DFT results

1. bare RuAl(110), C atom (bonded to 3 H and C) of intact adsorbed EtSH, coverage 1.00 per nm²: r2SCAN ΔSCF on r2SCAN+rVV10 geometries (remark: not checked against measurements; at best metastable, as a reacted form is lower; the hole is probably overscreened in this small cell) core-level C 1s binding-energy shift (relative to C bonded to 3 H and C in gaseous EtSH, after adding the adsorbate-free surface's work function) -0.78 eV, final-state (screening) part of the C 1s shift (relative to C bonded to 3 H and C in gaseous EtSH, after adding the adsorbate-free surface's work function) -1.86 eV
2. Ru/Cu(100) (single Ru adatom, 0.25 ML O): r2SCAN+rVV10 (remark: functionals disagree on its spin; the added element's arrangement is assumed) closest O separation at the diffusion saddle point (lowest-barrier hop) 1.83 angstrom, Δz from the clean surface's topmost atom, at the saddle point of the hop with the lowest activation energy 1.05 angstrom, QTAIM (Bader) charge at the saddle point of the lowest-barrier hop 0.48 e, unsigned Hirshfeld spin moment of the adatom in the transition state for the easiest hop 2.17 Bohr magnetons
3. AlN (wurtzite), Sc content 25% of cation sites, film orientation (0001), 0% biaxial strain, Al₃₆Sc₁₂N₄₈ simulation cell, one quasi-random structure: r2SCAN+rVV10 mean Al charge state from Bader partitioning, positive for electron loss 2.50 e, mean Sc charge state from Bader partitioning, positive for electron loss 1.89 e, mean N charge state from Bader partitioning, positive for electron loss -2.34 e
4. single Al atom on unsupported pristine trigonal-prismatic (1H) monolayer WSe₂ at 4% equibiaxial tensile strain: HSE06+rVV10 on r2SCAN+rVV10 geometries (remark: the same calculation in r2SCAN+rVV10 missed its lab check) E_bind at the most favourable binding site, free-atom reference, positive when bound 2.17 eV, transition-state energy for penetration relative to the free atom -0.16 eV
5. chlorine-terminated m-HfO₂(1̄11) with a Cl surface density of 9.2 nm⁻², reaction Hf* + 4 Cl* + 3 HBr(g) → Hf vacancy + HfClBr3(g) + 3 HCl(g) at a top Hf atom (originally bonded to 4 O and 3 Cl), surface unit cell of 1.31 nm²: rev-vdW-DF2//r2SCAN+rVV10 (remark: r2SCAN+rVV10 missed its lab check on which materials etch; includes the strain of a crowded layer; may include a rearrangement of the surface) overall ΔE per removed atom 0.81 eV
6. amorphous Si₃N₄ surface with 4.3 NH₂ nm⁻² and 4.3 NH nm⁻², reaction N-H* + HfCl4 → N-HfCl3* + HCl at a full inhibitor layer of butylamine (bound by BuNH2 → C4H11N*; 1.7 per nm²), less one molecule per cell,, A = 1.16 nm², P = 10 Pa: transition-state theory on optB88-vdW//r2SCAN+rVV10 (remark: not checked against measurements; from a constrained structure, not a true saddle; its edge-sharing tetrahedra may be unusually reactive; one patch of a glass that a learned potential made; the products lie above the transition state; the slab has a lower form; with estimated vibrations) activation energy for reaction out of the adsorbed state from the Arrhenius equation at 250 °C 1.04 eV, log10[k(250 °C)/s⁻¹] for the adsorbed precursor state reacting 3.1, log10 γ (γ = reaction probability per collision) at 250 °C 0.0
7. amorphous phase of InGaZnO₄ (270 K/ps quench), Zn atom (bonded to 4 O; 2.55 Å from the defect) at interstitial H (charge +1; as a hydroxyl; nearest metals Ga at 2.4 Å, Zn at 2.6 Å, Ga at 2.6 Å, In at 2.7 Å and In at 2.7 Å): HSE06 on r2SCAN geometries (remark: such values missed their lab check; a learned potential made the glass) ⁶⁷Zn quadrupolar coupling constant C_Q 34.4 MHz
8. Rh in Fm3̄m, unsupported (100) film with a thickness of 1.14 nm, made, slab of 6 atomic layers, ordered F adlayer (6.9 atoms/nm²) on the top surface, 300 K, transport along [011]: r²SCAN (remark: not checked against measurements) ballistic conductance normalised to width 18.5 G₀/nm, G_ballistic/A 1.26 ×10¹⁵ S/m², ballistic conductance per unit area normalised by its bulk value 0.544, σ/σ_bulk in the constant relaxation time approximation with τ = τ_bulk 0.371, ballistic conductance ratio G/G_clean (same crystallographic direction) 0.682
9. gaseous tris(acetylacetonato)gallium (Ga(acac)3), C atom (bonded to H and 2 C; one of 3 alike), isolated gas-phase molecule: HSE06 ΔSCF on r2SCAN+rVV10 geometries (remark: its lab check passed, but lacked some of these elements) vacuum-referenced C 1s core-level binding energy calibrated against one experimental peak 289.36 eV, C 1s CLS relative to C coordinated to 4 H in an isolated CH₄ molecule -1.48 eV
10. hexagonal close-packed Ru(101̄1) with one C adsorbate per cell, cleaved so that the top layer lies 0.34 Å above the next layer, surface cell of 105 Å²: r²SCAN (remark: not checked against measurements) fraction of reflected electrons with conserved in-plane wavevector 0.75, interband share of electron reflection 0.56
11. short-circuited metal-ferroelectric-metal capacitor of P4mm PbZr₀.₅Ti₀.₅O₃(001) with IrO₂-terminated SrIrO₃(001) as the metal, 17 cation planes thick, ending in PbO, ordered alloy, cubic perovskite SrIrO3 strained to fit the film, abrupt single-domain model, planes counted from the interface that the polarization points away from: r2SCAN+rVV10 (remark: not checked against measurements) average cation Bader charge in cation layer 1 1.43 e, average cation Bader charge in cation layer 2 2.46 e, average cation Bader charge in cation layer 3 1.40 e, average cation Bader charge in cation layer 4 2.46 e, average cation Bader charge in cation layer 5 1.40 e, average cation Bader charge in cation layer 6 2.46 e
12. P21/c ZrO₂, in-plane lattice fixed to the polar phase's (011) plane at +1% biaxial strain, most stable orientation of this phase: r2SCAN+rVV10 V per cation 34.86 Å³, mean biaxial stress (tension positive) 0.0 GPa